Q: What does r2SCAN+D3(BJ)-ATM give for Zn replacing In (next to 3 P and 1 Sb) in In4P2AsSb [P3m1] (sublattice concentration 1/16) (remark: doubtful: the moment doesn't fit the electron count, so bands are partly filled on this k-mesh)?
A: The total spin moment m_s of the cell is 0.556 Bohr magnetons and the largest local spin magnetic moment μ_spin is 0.077 Bohr magnetons.

Q: What does DFT-r2SCAN give for a neutral Li antisite on the Nb site in Li2BaNb2O7 [I4/mmm] (24-site supercell) (remark: doubtful)?
A: The total spin moment m_s of the cell is 4 Bohr magnetons and the largest local spin magnetic moment μ_spin is 0.840 Bohr magnetons.

Task: estimate the DFT-PBEsol result for As replacing Te (site 2 of 3) in Cd4HgSe2Te3 [Cm] (sublattice concentration 1/9) (remark: doubtful).
Answer: total spin moment m_s of the cell 0.283 Bohr magnetons and largest local spin magnetic moment μ_spin 0.037 Bohr magnetons

Task: estimate the LAK result for W replacing vanadium in wolframite-type InVO4 (sublattice concentration 1/4).
Answer: total spin moment m_s of the cell 1 Bohr magnetons and largest local spin magnetic moment μ_spin 0.494 Bohr magnetons

Task: estimate the DFT (LDA) result for F replacing O (site 4 of 12) in BaPdI4O12 [P1] (doped with 8.33% fluorine).
Answer: total spin moment m_s of the cell 1 Bohr magnetons and largest local spin magnetic moment μ_spin 0.336 Bohr magnetons

Q: What does DFT-PBEsol give for Ir substituting for Sn in LiNbO3-type ZnSnO3 [R3c] (1 in 8)?
A: The total spin moment m_s of the cell is 1 Bohr magnetons and the largest local spin magnetic moment μ_spin is 0.517 Bohr magnetons.

Task: estimate the AM05+U result for Pt replacing Zn in cubic ZnS (sublattice concentration 1/16).
Answer: total spin moment m_s of the cell 1.998 Bohr magnetons and largest local spin magnetic moment μ_spin 0.882 Bohr magnetons

Q: What does DFT (LDA) give for a neutral Zr vacancy in ZrFe2Si [Fm-3m] (32-atom cell)?
A: The total spin moment m_s of the cell is 20 Bohr magnetons and the largest local spin magnetic moment μ_spin is 2.224 Bohr magnetons.